First-principles data

formula  space group  method  V/N [A^3/atom]
Y6ZrO12  R-3  r2SCAN+rVV10  13.7
Zr2CuGe4  Cmcm  r2SCAN+rVV10  17.1
La9In3C2  P-3m1  r²SCAN  30.1
ThY$_{4}$N$_{5}$  C2/m, monoclinic  r²SCAN  15.2